Calculated properties

| Crystal | Case | Theory | Remark | ΔE_el for the reaction [eV] | Gibbs reaction energy at 200 °C, all gases at 1 bar each [eV] | Gibbs reaction energy at 300 °C, all gases at 1 bar each [eV] | Gibbs reaction energy at 400 °C, all gases at 1 bar each [eV] |
|---|---|---|---|---|---|---|---|
| reaction 2 IrSi(s) + SiH2I2(g) → 1/2 Ir4Si5(s) + 1/2 SiI4(g) + H2(g) | - | RPBE//rev-vdW-DF2 | not checked against measurements | -0.20 | -0.32 | -0.35 | -0.37 |
| the reaction MoO2Br2(g) + 4 BH3(g) → Mo(s) + 2 BH2Br(g) + 2 BH2OH(g) + H2(g) | - | r2SCAN+rVV10//rev-vdW-DF2 | this method missed its lab check, putting depositions too far uphill | -4.05 | -3.81 | -3.81 | -3.80 |
| reaction 20 NiSi2(s) + Ni(iPr-dad)2(g) → Si3N4(s) + 21 NiSi(s) + 16 SiC(s) + 16 H2(g) | iPr-dad: 1,4-diisopropyl-1,4-diazabutadiene | RPBE//rev-vdW-DF2 | this method missed its lab check, putting depositions too far uphill | -8.10 | -18.71 | -20.17 | -21.67 |
| reaction 2 Al(C2H5)3(g) + 1/2 [RhCl3]2(g) → RhAl(s) + AlCl3(g) + 3 C2H4(g) + 3 C2H6(g) | - | rev-vdW-DF2 | this method missed its lab check, putting depositions too far uphill | -6.45 | -9.14 | -9.66 | -10.17 |
| reaction Ru(acac)3(g) + 9/2 N2H4(g) → Ru(s) + 9 HCN(g) + 6 CO(g) + 15 H2(g) | acac: acetylacetonate | optB88-vdW//rev-vdW-DF2 | this method missed its lab check, putting depositions too far uphill | 18.77 | -2.06 | -5.51 | -8.98 |
| reaction MoOCl4(g) + 4 SiH3CH3(g) → MoSi2(s) + 2 SiCl2(g) + CO(g) + 15/2 H2(g) + 3 CH3(g) | - | r2SCAN+rVV10//rev-vdW-DF2 | this method missed its lab check, putting depositions too far uphill | 8.09 | 2.02 | 0.95 | -0.13 |
| reaction NiCp(NO)(g) + 2/3 Si3H8(g) → NiSi2(s) + 2 C2H2(g) + CO(g) + 5/3 H2(g) + NH3(g) | - | rev-vdW-DF2 | this method missed its lab check, putting depositions too far uphill | 1.03 | -1.71 | -2.25 | -2.80 |
| reaction ScCp2Cl(g) + 4 Al(C2H5)3(g) → Al3Sc(s) + AlCl(g) + 2 CpH(g) + 12 C2H4(g) + 5 H2(g) | - | rev-vdW-DF2 | this method missed its lab check, putting depositions too far uphill | 13.45 | 2.48 | 0.53 | -1.39 |